Calculated properties

Compound, Symmetry, Functional, Result
CuCoScF7, P-1, r2SCAN+U, maximum on-site magnetic moment 2.64 μ_B; μ_0M_s 0.02 T; FM stabilisation energy against the most favourable competing order -16 meV per magnetic atom
Fe6Zn, C2/m, r2SCAN meta-GGA, maximum on-site magnetic moment 2.78 μ_B; μ_0M_s 2.16 T; magnitude of the spin polarization at the Fermi level 43 %; FM stabilisation energy against the most favourable competing order 98 meV per magnetic atom